## RuAl (CsCl prototype), Σ5 (210)[001] symmetric tilt GB, Ru on Al site, segregation site: Al, 1.0 Å from the GB plane, GB area per antisite atom 1.19 nm²
r²SCAN results
remark: not checked against measurements
solute segregation energy, referenced to a substitutional site in bulk RuAl (negative values favour segregation): 0.00 eV